When one absorbed water molecule (undissociated or split into a hydroxyl pair) in an amorphous oxide with cation ratio In:Ga:Zn = 3:2:1 (at a site beside a void where it rests at charge 0 as two hydroxyls, with O bonded to Ga at 1.92 Å, In at 2.19 Å, In at 2.40 Å, and O bonded to In at 2.07 Å, In at 2.13 Å, Fermi level at the conduction band minimum, against water vapour) is calculated with DD-PBE0 (remark: a learned potential made the glass; not checked against measurements, and a related check on crystals missed; without dispersion; one site in one model), the defect formation energy, q = 0 is -1.21 eV. When Al(CH3)2F on the Al/Rh-terminated (110) surface of RhAl is calculated with RPBE//rev-vdW-DF2 (remark: the same calculation in rev-vdW-DF2 missed its lab check on binding energies), the harmonic ΔG_ads at 200 °C, 10 Pa is 0.69 eV, the harmonic ΔG_ads at 300 °C, 10 Pa is 0.97 eV and the harmonic ΔG_ads at 400 °C, 10 Pa is 1.25 eV. When wurtzite Al0.75Sc0.25N with Zr on 6.25% of the cation sites and compensating vacancies on 2.08% of the cation sites ((0001) film at -2% biaxial strain, one quasi-random Al32Sc12Zr3N48 cell) is calculated with r2SCAN+rVV10, the volumetric mass density is 3.610 g/cc, the effective polar phonon frequency for E ⊥ c is 624 cm^-1 and the ω_eff,∥ of the polar phonons (∥ c) is 476 cm^-1. When BO adsorbate on Ru/Si-terminated RuSi(110) in the CsCl structure is calculated with r2SCAN+rVV10//rev-vdW-DF2 (remark: the same calculation in rev-vdW-DF2 missed its lab check), the formation energy relative to BH3(g), H2O(g) and H2(g) is -1.69 eV. When ZB GaN containing 50% lutetium (cation basis) (stress-free, Ga24Lu24N48 SQS supercell, one configuration) is calculated with r2SCAN+rVV10 (remark: not checked against measurements), the a is 4.790 Å. We ran r2SCAN+rVV10 on the reaction O-H* + SiMe3(NHSiMe3) → O-SiMe3* + SiMe3(NH2) (first ligand exchange) on amorphous SiO2 with 4.1 OH/nm² (periodic surface cell, 1.45 nm²) (remark: this method missed its lab check on barriers; one patch of a glass that a learned potential made) and found that its ΔE‡ (from an intermediate) is 0.60 eV, its transition-state energy relative to the separated reactants is -0.60 eV, its reverse barrier from the adsorbed products is 0.87 eV and its max(E_j − E_i) over all states i and later states j of the reaction path, including the desorbed state is 0.66 eV. We ran LAK on r2SCAN geometries on an O atom (neighbours Ga at 1.92 Å (which has 5 O), Zn at 1.97 Å (3 O), In at 2.30 Å (5 O), In at 2.37 Å (6 O); 3.67 Å from the defect) at an O vacancy (charge +2; the missing O was bonded to 1 In, 1 Ga and 1 Zn; nearest metals Zn at 2.3 Å, Zn at 2.8 Å, Ga at 3.0 Å, Ga at 3.0 Å and In at 3.2 Å) in InGaZnO4 (amorphous, quench rate = 3 K/ps) (remark: such values missed their lab check; a learned potential made the glass) and found that its ¹⁷O NMR quadrupolar coupling parameter C_Q is 2.20 MHz and its EFG asymmetry parameter η is 0.54. When gaseous GeH(OH)2 (name: hydridodihydroxogermanium) is calculated with binary-encounter-Bethe (BEB) theory on Hartree-Fock orbitals with an ωB97M-V threshold (remark: not checked against measurements), the σ_ion (total, electron impact, 70 eV) is 6.83 Å², the σ_ion (total, electron impact, 100 eV) is 6.81 Å², the σ_ion (total, electron impact, 200 eV) is 5.60 Å², the σ_ion (total, electron impact, 500 eV) is 3.38 Å² and the σ_ion (total, electron impact, 1000 eV) is 2.07 Å². We ran r2SCAN+rVV10 on Ni4 cluster adsorbed on clean AlN(10-10) (lowest in energy among the flat-lying isomers) (remark: the flat form isn't level) and found that its shortest Ni-Ni bond length in the cluster is 2.31 Å, its shortest distance to a surface N atom is 1.90 Å, its Bader net charge on the supported cluster (positive = electron-deficient) is -0.42 e, its sum of the Hirshfeld spin moments of the cluster atoms is 0.1 Bohr magnetons and its cluster/support interaction energy with the isolated cluster kept at its adsorbed geometry (positive for attraction) is 7.79 eV. When the symmetrical tilt grain boundary (20-21)[1-210] in hcp rhenium is calculated with r²SCAN (remark: not checked against measurements), the work of separation into two free surfaces is 5.87 J/m2. When the reactant complex of the gas-phase abstraction Rh(cod)Cp + H → Rh(cyclo[CH2CH2CHCHCH2CHCHCH])Cp + H2 (doublet; cod: 1,5-cyclooctadiene) is calculated with PW6B95-D3(BJ)//ωB97X-D3(BJ) (remark: not checked against measurements), the enthalpy minus the summed enthalpies of the isolated reactants, all at 298 K is -0.9 kJ mol⁻¹. When an extra Cu atom in amorphous Zn2SiO4 (charge -1, Fermi level at mid-gap, mean over cells' lowest sites) is calculated with r2SCAN+rVV10 on r2SCAN geometries (remark: not checked against measurements; a learned potential made the glass), the formation energy in the Cu-rich limit (bulk Cu reference) is 2.51 eV and the solution energy with a gas-phase Cu atom as reference is -1.62 eV. We ran r2SCAN+rVV10 on XeF2 adsorbed on bare Co(0001) (coverage 1.19 per nm², reacted: split into Xe (unbound) and 2 × F (on Co), 2 Xe-F bonds opened) (remark: this method missed its lab check) and found that its reactive adsorption energy from the gas (negative if exothermic) is -6.20 eV. We ran r²SCAN on ZrB2 (zirconium diboride) in P6/mmm (AlB2-type, (10-10)[0001] shear, other stress components relaxed) and found that its true (Cauchy) shear stress when sheared by 1.4% is 3.60 GPa, its true (Cauchy) shear stress when sheared by 3.5% is 8.95 GPa, its true (Cauchy) shear stress when sheared by 7% is 17.6 GPa, its true (Cauchy) shear stress when sheared by 10.5% is 25.7 GPa, its true (Cauchy) shear stress when sheared by 14% is 32.9 GPa and its true (Cauchy) shear stress when sheared by 17.5% is 39.1 GPa. When wurtzite Al0.67Sc0.33N with C on 4.17% of the anion sites and O on 4.17% of the anion sites (stress-free, one quasi-random Al32Sc16C2N44O2 cell, single domain) is calculated with r2SCAN+rVV10, the frozen-ion piezoelectric stress coefficient e33 is -0.48 C/m2, the ionic contribution to the piezoelectric coefficient e33 is 3.09 C/m2 and the clamped-ion elastic constant C33 is 360 GPa. When atomic Si on Si-precovered Ru(0001) (15.7 Si/nm²) (cell cross-section 1.02 nm^2) is calculated with rev-vdW-DF2 (remark: this method missed its lab check on clean surfaces; the layer is metastable), the ΔE_f [SiH4(g)/H2(g) reference] is -0.51 eV and the coverage-induced change in adsorption energy from the clean surface (positive if weaker) is 0.74 eV.